Computed values

B3LYP-D4/C-PCM with no outer waters predicts that [B(OH)₄]⁻(aq) (tetrahedral coordination, spin singlet) has a B–O(hydroxo) bond length of 1.480 angstrom.